1. CsAgPuS₃ (Cmcm): r²SCAN+rVV10 μ_Ag -0.05 μB, μ_Pu 4.12 μB
2. CdInNpBr₆ (P3̄1c): r²SCAN+U μ_Np 3.78 μB